First-principles data

K3MgBr5 (I4/mcm, tetragonal) by r²SCAN+rVV10 shifted to the HSE06 gap → refractive index at 589 nm (E ⊥ c) 1.71, nc(589 nm) 1.72
Sr2VMoO6 (Cmme) by r²SCAN+U → electron DOS effective mass 2.2 m_e, conduction band effective density of states Nc at room temperature 8.2e+19 per cm³, energy distance to the next-lowest conduction band with the same spin orientation 0.00 eV, hole eff. mass 2.7 m_e, hole density-of-states effective mass 3.7 m_e, valence band effective density of states Nv at room temperature 1.8e+20 per cm³
CeCuSn (P6_3mc, hexagonal) by r2SCAN → average Bader charge of Ce 1.42 e, average Bader charge of Cu -0.53 e, average Bader charge of Sn -0.89 e
Ni3Pd (I4/mmm, tetragonal) by r2SCAN → N(EF) 1.25 per eV per atom
BaIn3Ga (I4mm) by r2SCAN → shear modulus 23.8 GPa, tensile modulus 60.3 GPa, Poisson ratio 0.27, mass per unit volume 6.52 g/cm^3, bulk modulus B 42.9 GPa, universal anisotropy 0.18
Y2RuIrIn (Imm2, orthorhombic) by r2SCAN → average atomic basin volume of yttrium from Bader analysis 15.7 Å^3, average atomic basin volume of ruthenium from Bader analysis 25.5 Å^3, average atomic basin volume of iridium from Bader analysis 28.1 Å^3, average atomic basin volume of indium from Bader analysis 22.6 Å^3
Mg4Bi (I4/m) by r2SCAN → resistivity–mean free path product along the worst axis 14.5 ×10⁻¹⁶ Ω m²
Mg3Pd2Cu (P4/mmm, tetragonal) by r2SCAN → volume-normalised absorption cross-section of a small spherical particle in water over 400–700 nm 26 μm²/μm³, volume-normalised absorption cross-section of a small spherical particle in water over 700–1350 nm 2.1 μm²/μm³
MgIn5 (P4/mmm, tetragonal) by r2SCAN → per-atom electron population of the occupied In(5s) states 1.3, normalized first moment of the occupied In 5s projected density of states about EF -4.65 eV, per-atom electron population of the occupied In(5p) states 1.9, normalized first moment of the occupied In 5p projected density of states about EF -3.44 eV
Ca3ZnSc3S8 (R-3m) by r2SCAN → interband contribution to ε2 at 0.5 eV 0.28, interband contribution to ε2 at 0.75 eV 0.12, interband contribution to ε2 at 1 eV 0.81, interband contribution to ε2 at 1.25 eV 0.48, interband contribution to ε2 at 1.5 eV 0.19, interband contribution to ε2 at 2 eV 0.22
Pt5CuZn6 (P2/m, monoclinic) by r2SCAN → mean atomic volume 13.9 Å³ per atom
CrV3S8 (P-6m2, hexagonal) by r²SCAN+rVV10 → B0 49 GPa